compound; space group; system; measured; functional; E_f [eV/atom]
Co3GaGe2; P6/mmm; -; -; DFT-r2SCAN; -0.1
CdCu4Hf; F-43m, No. 216; -; -; DFT-r2SCAN; -0.2
SrMg3Ga2; P6/mmm; -; -; vdW-DF-cx; -0.2
iron aluminate; I4_1/amd, No. 141; -; FeAl2O4 (Fd-3m): formation enthalpy -470 kcal/mol, or -2.91 eV/atom (298 K); r²SCAN+U; -2.9
calcium sulfate; P6_222, No. 180; -; formation enthalpy -1420.8 kJ/mol (β, 298 K, soluble form); DFT-r2SCAN; -2.4
Th2CI3; Ibam, No. 72; -; -; DFT-r2SCAN; -1.0
sodium yttrium sulfide; R-3m, No. 166; -; -; DFT-r2SCAN; -2.2
La2Sr2O5; Cmce, No. 64; -; -; DFT-PBEsol; -3.1
CuHo3GeS7; P6_3, No. 173; -; -; DFT-r2SCAN; -1.7
Sb2Se2S; R-3m, No. 166; spin polarisation off; -; HSE06+D3; -0.3
platinum(II) sulfate; C2/c, No. 15; -; -; DFT-r2SCAN; -1.0
ZrSb; Cmcm; -; -; vdW-DF3-opt2; -0.7